rev-vdW-DF2 predicts that ordered Sn$_{0.25}$Ge$_{0.75}$Se [Pm] ([100] axis strained uniaxially by -2%) has a volume of 24 Å³/atom. revTPSS predicts that MgGa$_5$ [P-6m2] has a volume of 18 Å³/atom. LDA gives WSi [Cmmm] a volume of 14 Å³/atom. PBEsol predicts that sodium monophosphide [P4/mmm] (remark: doubtful) has a mean Fermi velocity of 11.54 10⁵ m/s. PBEsol predicts that ordered Al$_{0.5}$In$_{0.5}$GaO$_3$ [Cm] has an electron effective mass of 0.24 m_e. revPBE predicts that Li2TiWO6 [P4/m] has an electron effective mass of 0.49 m_e. r2SCAN predicts that YPdSn [F-43m] (remark: without LO-TO splitting) has a highest zone-center phonon of 166 cm-1. SevenNet-l3i5 (machine-learned potential) predicts that Ru4SiPb [P-6m2] (remark: without LO-TO splitting) has a highest zone-center phonon of 220 cm-1. PBE+D3(BJ) predicts that MoNbS$_4$ [P-6m2] ((0001) biaxial strain, ε = +1.2%) has a strain normal to the (0001) plane of -0.262 %. r²SCAN0 predicts that NaBiTi2O6 [P4mm] has a theoretical smallest direct gap of 5.229 eV. As measured, Na0.5Bi0.5TiO3 (alloy, R3c) has an optical gap of 3.03 eV (ceramic, direct-gap Tauc plot, UV-visible Tauc plot). LDA gives ordered Ta$_{0.6}$Nb$_{0.4}$C [C2/m] ([010] axis strained uniaxially by +2%) a volume of 11 Å³/atom. PET-MAD-S 1.6 (machine-learned potential) predicts that Rb$_2$PbCdF$_6$ [P4/mmm] has a formation energy of -2.7 eV/atom.